First-principles data

crystal & space group & system & method & result \\
\hline
TaNbV2O10 & Amm2 & - & r2SCAN+D3(BJ) & computed minimum vertical band gap 1.938 eV \\
ordered Si$_{0.5}$Ge$_{0.5}$ & Imm2, orthorhombic & (001) in-plane biaxial strain of -0.8% & hybrid DFT (HSE06) & atomic volume 22.3 Å³ per atom \\